Simulation summary

Crystal & Case & Theory & Remark & E$_{f}$ + E$_{m}$ (lowest formation energy, long-range migration barrier), q = +1 [eV] \\
\hline
interstitial H in amorphous In-Mg oxide (In:Mg = 5:1) & 145-atom sample no. 4, Fermi level at the conduction band minimum, against ½H2 & DFT-r2SCAN & a learned potential made the glass; the activation energy is too high, to judge by measurements on In-Ga-Zn oxides & -0.21 \\
a-In-W-O (In:W = 5:1) containing an H_i defect & 165-atom sample no. 1, Fermi level at the conduction band minimum, against ½H2 & HSE06 (relaxed in HSE06) & a learned potential made the glass; the activation energy is too high, to judge by measurements on In-Ga-Zn oxides & 0.44 \\
a-In-Ga-O (In:Ga = 1:1) containing an H_i defect & 180-atom sample no. 7, Fermi level at the conduction band minimum, against ½H2 & DFT-HSE06 & a learned potential made the glass; the activation energy is too high, to judge by measurements & 0.30 \\
a-In-Ti-O (In:Ti = 5:1) containing an H_i defect & 155-atom sample no. 1, Fermi level at the conduction band minimum, against ½H2 & DFT-r2SCAN & a learned potential made the glass; the activation energy is too high, to judge by measurements on In-Ga-Zn oxides & -0.01 \\
H interstitial in amorphous In-W-Zn-O (In:W:Zn = 3:1:2) & 155-atom sample no. 6, Fermi level at the conduction band minimum, against ½H2 & DD-PBE0 & a learned potential made the glass; the activation energy is too high, to judge by measurements on In-Ga-Zn oxides & 0.98 \\
interstitial H in amorphous In-Sn oxide (In:Sn = 5:1) & 155-atom sample no. 4, Fermi level at the conduction band minimum, against ½H2 & HISS & a learned potential made the glass; the activation energy is too high, to judge by measurements on In-Ga-Zn oxides & 0.10 \\